Cu2SnSeS2 (Cmc21) | r²SCAN | density: 5.12 g/cm³ | energy above competing phases: 31 meV/atom | cohesive energy: 3.63 eV/atom
CsPd2Se2 (cesium palladium selenide) (I4/mmm) | r²SCAN | volume: 26.1 Å³ per atom
SiAsSe (Pnna), (001) facet, against: water | band alignment (HSE06, as a correction to r2SCAN+rVV10) | margin for making hydrogen at pH 7 by HSE06: 0.68 eV | margin for making oxygen at pH 7 by HSE06: 0.70 eV | limiting margin for splitting neutral water by HSE06 at the most stable face: 0.68 eV
Rb11Na6MoBi5Cl (P31m) | r2SCAN+rVV10 (remark: the magnetic order is undecided) | net magnetic moment: 0.21 μB per atom
NbVO5 (P21/m) | r2SCAN+rVV10 | bulk modulus: 60 GPa
Sc2InGe2 (scandium indium germanide) (P4/mbm), (110) facet | r²SCAN | surface energy: 0.84 J/m²
HfTaNbC3 (hafnium tantalum niobium carbide) (C2/m), dilute Cu dopant | r²SCAN | heat of solution of Cu: 3.11 eV | heat of solution of Cu at saturation: 3.11 eV | change of volume by one atom of Cu: 8.7 Å³ | excess of the heat at saturation over that from the element: 0.00 eV
RbKY2Ti2Sn2O12 (P21) | r2SCAN+rVV10 | mean surface energy of the equilibrium shape: 0.57 J/m² | share of the equilibrium shape on its main form of face: 71 %
TiNi15Cu14H16 (titanium nickel copper hydride) (P4), (001) facet | r²SCAN (remark: on the TiNi4H5 side of (001), next to Ni and Ti) | energy of H2's fragments side by side in r2SCAN: -0.07 eV
Mg14Sb9 (magnesium antimonide) (R-3m) | r2SCAN+rVV10 | largest atomic moment: 0.20 μB | magnetisation: 0.00 T | lead of parallel spins over the best other order: -35 meV per magnetic atom
LiTaO2 (P63/mmc), (0001) surface | r²SCAN | ionization potential: 1.60 eV
Al2PI3 (I-42d) | r²SCAN | bulk modulus: 20 GPa
HoBeSi (holmium beryllium silicide) (P-6m2) | r2SCAN with the coupling to phonons | Sommerfeld coefficient γ in r2SCAN: 3.46 mJ/(mol K²)
Nb3Se2S4 (P42/n) | r²SCAN | net magnetic moment: 0.00 μB per atom
Cr3O5 (chromium oxide) (Cmcm) | r2SCAN+rVV10 | volume: 10.6 Å³ per atom
LaBiO2S (I4mm), point defect V_S (q = 0) | r2SCAN+rVV10 | change of the net moment by a vacancy: 0.00 μB
Sc4GeSi2Te (Cmcm), (010) facet | r2SCAN+rVV10 | surface energy: 0.27 J/m²
Tl4BrCl3 (Im-3m) | r2SCAN+rVV10 | formation energy: -1.14 eV per atom
LiV2CS2 (P-3m1) | r²SCAN | volume: 12.6 Å³ per atom
CuCoVO4 (copper cobalt vanadium oxide) (Cmcm) | r2SCAN+U | bulk modulus: 139 GPa
AuZn3 (Pm-3n), (111) surface, another cut | r²SCAN | surface energy: 0.98 J/m²
Tl4HfS4 (thallium hafnium sulfide) (P21/c) | r2SCAN+rVV10 | formation energy: -0.87 eV per atom
CoTi2Ta3O12 (cobalt titanium tantalum oxide) (Cmmm) | r²SCAN | density: 7.36 g/cm³ | energy above competing phases: 61 meV/atom | cohesive energy: 6.93 eV/atom | states at Fermi level: 0.33 per eV per atom
ZnIn4As4Te (Cc) | HSE06 | theoretical least direct gap: 0.71 eV